Calculated properties

- BaSi2O5 (barium disilicate) [Pnma], structure relaxed with r2SCAN+D4: r²SCAN electronic dielectric constant 2.64